Crystal	Case	Theory	Remark	Result
free-standing cubic (P-43m) ZrO2(111) slab with 5 cation layers	at -6% biaxial strain, bare, held to its symmetry	r²SCAN+rVV10	not checked against measurements; keeps its phase only while its symmetry is held	mean d(M–O_3c) at the P⁻ surface 2.16 Å; average net Bader charge of O with 3 cation neighbors at the P− surface -1.33 e; mean d(M–O_4c) at the P⁻ surface 2.22 Å; average net Bader charge of O with 4 cation neighbors at the P− surface -1.34 e
free-standing cubic (P-43m) HfO2(111) slab with 5 cation layers	in-plane lattice relaxed, with areas as cut, bare, held to its symmetry	r²SCAN+rVV10	not checked against measurements; keeps its phase only while its symmetry is held	average bond length of 3-fold coordinated O at the surface with the higher vacuum level 2.17 Å; mean net atomic charge from Bader analysis for oxygen bonded to 3 cations at the surface with the higher vacuum energy level -1.34 e; average bond length of 4-fold coordinated O at the surface with the higher vacuum level 2.17 Å; mean net atomic charge from Bader analysis for oxygen bonded to 4 cations at the surface with the higher vacuum energy level -1.34 e